Simulation summary

We ran r2SCAN+rVV10 on Mg2SeTe in P3m1 and found that its formation energy from the elements is -1.22 eV per atom.

We ran PBEsol on Be2Ge5N8 in P2_1/m and found that its formation energy from the elements is -0.40 eV per atom.

When Ca(IO3)2 (P21/c) is measured, the formation enthalpy is -1002.5 kJ/mol (single crystal, 298 K). When calcium iodate (Ca(IO3)2) in P2_1 is calculated with r2SCAN+rVV10, the formation energy from the elements is -1.16 eV per atom.

When B12FeRu5 in Pmm2 is calculated with r²SCAN, the formation energy from the elements is -0.27 eV per atom.